HISS + one-dimensional multiphonon theory with HSE06 coupling run on wurtzite AlN (P6_3mc, hexagonal), silicon substitutional on aluminum neighboring a nitrogen monovacancy, net magnetization 0 μB (q = 0), 1 μB (q = -1) (remark: from an extrapolated curve; other routes probably dominate; such values missed their lab check badly, and real capture can be far faster) finished: electron capture cross-section σn at room temperature via direct multiphonon emission, defect charge q = 0 before capture = 1.4e-17 cm²